{"formula": "NiAgAl2", "sg": "No. 166", "case": "(11-20)-oriented surface, 7.0 Å thick film", "xc": "WC", "electronic DOS in a window of about ±0.2 eV centered on the Fermi energy [states/eV per atom]": 0.613}
{"formula": "Ge3Si3N8", "sg": "No. 5", "case": "Va_Si^0 defect (site 1 of 2), 28-atom supercell, referenced to the pure elements", "xc": "PBEsol+D3(BJ)", "remark": "doubtful: it includes the strain energy of another functional's geometry", "formation energy [eV]": 10.66}
{"formula": "CaZnF4", "sg": "No. 65", "case": "(010)-oriented surface, 14.1 Å thick film", "xc": "GGA-PBEsol", "electron affinity (EA) [eV]": 3.54}
{"formula": "Al5PAs4", "sg": "No. 44", "case": "(100)-oriented surface, 4.0 Å thick film", "xc": "DFT-LDA", "remark": "doubtful: it includes the strain energy of another functional's geometry", "E_surf [J/m²]": 0.77}